Simulation summary

The (110) face of tetragonal magnesium gallium tin nitride (MgGa2SnN4) (No. 121) was studied in r²SCAN+rVV10, where its surface energy σ equals 2.07 J m⁻². Within BSE on r²SCAN, Lu(OH)2Cl (P21/m) is found to have a linear dichroism in Cl K-edge XAS of 0.18 Mb and an E_CBM − E_peak for the first Cl K-edge XANES peak (BSE) of -1.0 eV. trigonal SrPdTeO6 (No. 149) was studied in HSE06, with r²SCAN's spin-orbit correction, where its calculated photodiode Eg equals 3.49 eV. orthorhombic intermetallic LiSr3Al (No. 63) was studied in r²SCAN+rVV10, where its volume per atom equals 37.2 Å^3/atom. tetragonal PbVO3 (temperature: 300, mass of: Pb, mass: 50.9) was studied in Boltzmann equation in r²SCAN+U, with Pb's mass set to 50.9 (remark: without scattering by spins), where its orientation-averaged phonon thermal conductivity at 300 K from the Boltzmann transport equation using r²SCAN+U and a modified mass for one element equals 12.48 W/(m K), its lattice thermal conductivity along the most conductive direction at 300 K from the Boltzmann transport equation (r2SCAN+U, atomic mass of one element changed) equals 15.20 W/(m K), its r2SCAN+U BTE phonon thermal conductivity κph in the direction of poorest heat conduction at 300 K, with one element's atomic mass changed equals 7.04 W/(m K), its κL,max/κL,min at 300 K with the mass of one element modified (r²SCAN+U, BTE) equals 2.16, its mean lattice thermal conductivity κl at 300 K with all elements monoisotopic and one assigned a different mass (Boltzmann transport, r2SCAN with a Hubbard U) equals 12.50 W/(m K) and its κ_lat(300 K) along the a axis from the BTE with r2SCAN+U force constants and mass substitution on one element equals 15.20 W/(m K). CrP2O7 (P21) was studied in HSE06, where its calculated energy gap equals 2.10 eV. Te2Se (P63mc) was studied in r²SCAN+rVV10, where its volume per atom equals 30.5 Å^3/atom. HoNi2B (P6422) was studied in r²SCAN+rVV10 (remark: 4f levels left out), where its calculated energy gap equals 0.00 eV. Sr2SbH (P4/mmm) was studied in r²SCAN+rVV10, where its volume per atom equals 29.8 Å^3/atom. trigonal potassium lithium titanium fluoride (KLiTiF6) (No. 149) was studied in r²SCAN, where its formation enthalpy equals -3.51 eV atom⁻¹. Ti3Co2Ga3 (P4/mmm) was studied in r²SCAN, where its mass per unit volume equals 6.94 g/cc, its energy relative to the most stable decomposition products equals 71 meV/atom, its atomization energy per atom equals 4.45 eV atom⁻¹ and its electronic density of states at the Fermi level N(EF) equals 0.31 per eV per atom. Within r²SCAN, monoclinic La(CN2)Br (No. 11) is found to have a calculated energy gap of 3.62 eV.